DFT results

compound; system; theory; remark; result
XeF₂ on the bare NiAl(110) surface; coverage 1.08 per nm², reacted: split into Xe (unbound) and 2 × F (on Al), 2 Xe-F bonds opened; r²SCAN+rVV10; -; "q_Bader(adsorbate), summed over its original atoms -1.91 e; work function change upon adsorption -0.02 eV"
Cl₂ on a distorted clean cubic TaN(100) surface; coverage 0.65 per nm², reacted: split into 2 × Cl (on Ta), 1 Cl-Cl bond opened; r²SCAN+rVV10; "the thin slab distorts; the surface is metastable, as it has a lower form"; "q_Bader(adsorbate), summed over its original atoms -1.33 e; work function change upon adsorption 0.71 eV"
In(NMe2)3 adsorbed on α-cristobalite SiO2(101) with 4.9 single silanols per nm²; coverage 0.61 per nm², reacted: InC6H20N3 (with H2 from the surface, on O); r²SCAN+rVV10; -; "q_Bader(adsorbate), summed over its original atoms 0.79 e; adsorption-induced vacuum level shift -1.54 eV"
F₂ on a Si(100)-(2×1) slab whose dimers each hold one NH₂ and one H, with all NH₂ on the same side of the row; coverage 0.85 per nm², reacted: split into 2 × F (on Si), 1 F-F bond opened; r²SCAN+rVV10; some Bader basins are ill defined; q_Bader(adsorbate), summed over its original atoms -1.77 e
HBr(ads) on bare monoclinic-phase HfO₂(001); coverage 0.95 per nm², reacted: split into Br (on Hf) and H (on O), 1 Br-H bond opened; r²SCAN+rVV10; the surface is metastable, as it has a lower form; "q_Bader(adsorbate), summed over its original atoms -0.04 e; adsorption-induced vacuum level shift 0.27 eV"
BrF₃ adsorbate on the clean (111) surface of copper; coverage 1.14 per nm², reacted: split into Br (on Cu) and 3 × F (on Cu), 3 Br-F bonds opened; r²SCAN+rVV10; -; "q_Bader(adsorbate), summed over its original atoms -2.53 e; work function change upon adsorption 0.56 eV"
Cl₂ on O-precovered Mo(110) (half monolayer, threefold hollows, 2×1 periodicity); coverage 0.89 per nm², reacted: split into 2 × Cl (on Mo), 1 Cl-Cl bond opened; r²SCAN+rVV10; -; "q_Bader(adsorbate), summed over its original atoms -1.09 e; work function change upon adsorption 0.09 eV"
F₂ on clean β-Ga₂O₃(010); coverage 0.73 per nm², reacted: split into 2 × F (on Ga), 1 F-F bond opened; r²SCAN+rVV10; "the program warned about an electronic state; the gap nearly closes, so it's sensitive to the cell and method; the surface is metastable, as it has a lower form"; "q_Bader(adsorbate), summed over its original atoms -1.49 e; adsorption-induced vacuum level shift 0.60 eV; absolute value of the Hirshfeld magnetic moment on the adsorbate 0.00 μ_B"
B₂H₆ adsorbate on the clean (111) surface of rhodium; coverage 1.01 per nm², reacted: split into B2H5 (on Rh) and H (on Rh), 2 B-H bonds opened; r²SCAN+rVV10; -; "q_Bader(adsorbate), summed over its original atoms -0.20 e; work function change upon adsorption -0.22 eV"
HCl adsorbed on bare MgO(100); coverage 0.71 per nm², reacted: split into Cl (on Mg) and H (on O), 1 Cl-H bond opened; r²SCAN+rVV10; -; "q_Bader(adsorbate), summed over its original atoms -0.25 e; adsorption-induced vacuum level shift 0.89 eV"
F₂/hydroxylated α-Al₂O₃(0001), bridging OH density 15.3 nm⁻²; coverage 0.73 per nm², reacted: split into F (on O) and HF (with H from the surface, unbound), 1 F-F bond opened; r²SCAN+rVV10; -; "q_Bader(adsorbate), summed over its original atoms -1.03 e; adsorption-induced vacuum level shift 0.75 eV"
HF adsorption on the bare tetragonal-phase SrTiO₃(001) slab, SrO termination; coverage 0.83 per nm², reacted: split into F (on Sr) and H (on O), 1 F-H bond opened; r²SCAN+rVV10; the real surface's reconstruction is left out; "q_Bader(adsorbate), summed over its original atoms -0.24 e; adsorption-induced vacuum level shift 0.56 eV"
XeF2 adsorbed on bare W(110); coverage 0.88 per nm², reacted: split into Xe (on W) and 2 × F (on W), 2 Xe-F bonds opened; r²SCAN+rVV10; -; "q_Bader(adsorbate), summed over its original atoms -1.43 e; work function change upon adsorption -0.29 eV"
WF6 adsorbed on bare β-Si3N4(0001); coverage 0.67 per nm², reacted: split into WF4 (on N and Si) and 2 × F (on Si), 2 W-F bonds opened; r²SCAN+rVV10; the surface is metastable, as it has a lower form; "q_Bader(adsorbate), summed over its original atoms -1.29 e; adsorption-induced vacuum level shift -0.35 eV"
DEZ adsorbed on the clean Pd(111) surface; coverage 0.95 per nm², reacted: split into ZnC2H5 (on Pd) and C2H5 (on Pd), 1 Zn-C bond opened; r²SCAN+rVV10; -; "q_Bader(adsorbate), summed over its original atoms 0.35 e; work function change upon adsorption -0.56 eV"